compound & case & functional & remark & result \\
\hline
amorphous gallium zinc oxide with an atomic Ga:Zn ratio of 1:2 & Ga atom (neighbours O at 1.83, 1.84, 1.87 and 1.89 Å; nearest metal Zn at 3.08 Å; 1.97 Å from the defect) at an O vacancy (charge +2; the missing O was bonded to 1 Ga and 2 Zn; nearest metals Zn at 2.0 Å, Ga at 2.0 Å, Zn at 2.2 Å, Ga at 3.2 Å and Zn at 3.2 Å) & HSE06 ΔSCF on r²SCAN geometries & not checked against measurements; a learned potential made the glass; includes a lasting rearrangement of the glass; without the cell's charged background, about 0.2 eV higher per unit of positive charge & Ga 2p core-level binding energy shift relative to the Ga average in the defect-free film 0.33 eV \\
amorphous Ga$_2$O$_3$ & Ga atom (neighbours O at 1.85, 1.86 and 1.94 Å; H at 1.49 Å; nearest metal Ga at 2.91 Å; 1.49 Å from the defect) at interstitial H (charge -1; as H on metal; nearest metals Ga at 1.5 Å, Ga at 2.5 Å, Ga at 2.8 Å, Ga at 3.2 Å and Ga at 3.4 Å) & HSE06 ΔSCF on r²SCAN geometries & not checked against measurements; a learned potential made the glass; usually not the lowest form at this charge; without the cell's charged background, about 0.2 eV higher per unit of positive charge & Ga 2p core-level binding energy shift relative to the Ga average in the defect-free film -0.48 eV \\
GaN capped with Si$_3$N$_4$ on its polar surfaces & Ga atom (bonded to 4 N at 1.87 to 1.99 Å; 3.0 Å from the defect's centre; 1.4 Å into the GaN from the interface at the N face (000-1) of GaN) at a Si dangling bond (backed by three N) (charge 0; spin moment 1 μB; 1.0 Å into the amorphous Si3N4 from the interface at the N face (000-1) of GaN) in a stack & r²SCAN ΔSCF on HSE06 geometries & atoms' shifts narrowly missed their lab check; one small model of the interface; the mean of any spin-split line & Ga 2p core-level shift relative to the same atom in the defect-free structure -0.02 eV \\
amorphous gallium zinc oxide with an atomic Ga:Zn ratio of 2:1 & Ga atom (with a share of the trapped electrons; neighbours O at 1.83, 1.86 and 1.91 Å; nearest metal Ga at 2.63 Å; 1.59 Å from the defect) at an O vacancy (charge 0; the missing O was bonded to 3 Ga; nearest metals Ga at 1.4 Å, Ga at 1.6 Å, Ga at 2.0 Å, Zn at 3.4 Å and Ga at 3.5 Å) & r²SCAN ΔSCF & not checked against measurements; a learned potential made the glass & Ga 2p core-level binding energy shift relative to the Ga average in the defect-free film -0.53 eV \\
amorphous gallium zinc oxide with an atomic Ga:Zn ratio of 5:1 & Ga atom (neighbours O at 1.78, 1.79 and 1.83 Å; H at 1.70 Å; nearest metal Ga at 2.90 Å; 1.7 Å from the defect) at an O vacancy holding one H (charge +1; as H on metal; the missing O was bonded to 2 Ga and 1 Zn; nearest metals Ga at 2.0 Å, Ga at 2.0 Å, Zn at 2.6 Å, Ga at 3.1 Å and Ga at 3.3 Å) & r²SCAN ΔSCF & not checked against measurements; a learned potential made the glass; without the cell's charged background, about 0.2 eV higher per unit of positive charge & Ga 2p core-level binding energy shift relative to the Ga average in the defect-free film 0.20 eV \\
amorphous In-Ga-Zn oxide (In:Ga:Zn = 1:2:1) & Ga atom (with a share of the trapped electrons; neighbours O at 1.86, 1.88 and 1.91 Å; nearest metal In at 2.76 Å; 1.31 Å from the defect) at an O vacancy with one H 3.9 Å away (charge -1; as H on metal; the missing O was bonded to 2 Ga and 1 Zn; the metals nearest to the vacant site are Ga at 1.3 Å, Ga at 2.1 Å, In at 2.1 Å, Ga at 3.3 Å and Ga at 3.4 Å) & HSE06 ΔSCF on r²SCAN geometries & not checked against measurements; a learned potential made the glass; metals trap two of the electrons, and in HSE06 such forms are almost never as stable as charge +1; without the cell's charged background, about 0.2 eV higher per unit of positive charge & Ga 2p core-level binding energy shift relative to the Ga average in the defect-free film -0.53 eV \\
a-In–Ga–Zn–O with cation ratio In:Ga:Zn = 2:1:1 & nearest metal to an H on metal at an O vacancy holding one H (charge +1) & r²SCAN ΔSCF & not checked against measurements; a learned potential made the glass; without the cell's charged background, about 0.2 eV higher per unit of positive charge & mean shift in Ga 2p core-electron binding energy (ΔCEBE) across 8 sites where the atom is gallium, measured from that element's average in the defect-free film 0.25 eV; minimum Ga 2p core-level binding-energy shift over 8 Ga sites (relative to the Ga mean in the defect-free film) -0.08 eV; Ga 2p BE shift vs. the defect-free film's Ga mean (highest of 8 sites occupied by Ga) 0.60 eV \\
amorphous In-Ga oxide (In:Ga = 1:5) & Ga atom (neighbours O at 1.93, 1.94, 1.98 and 1.99 Å; H at 1.58 Å; nearest metal Ga at 2.85 Å; 1.58 Å from the defect) at interstitial H (charge -1; as H on metal; nearest metals Ga at 1.6 Å, Ga at 2.1 Å, In at 2.9 Å, Ga at 3.0 Å and Ga at 3.0 Å) & HSE06 ΔSCF on r²SCAN geometries & not checked against measurements; a learned potential made the glass; usually not the lowest form at this charge; without the cell's charged background, about 0.2 eV higher per unit of positive charge & Ga 2p core-level binding energy shift relative to the Ga average in the defect-free film -0.62 eV \\